Calculated properties

Calculations on C₁₃H₂₁Cl₂FN₂Pd (space group P1̄) with r²SCAN+rVV10 yield a convex hull distance ΔE_hull of 225 meV atom⁻¹, a cohesive energy of 4.34 eV per atom and a ρ of 1.78 g/cm^3.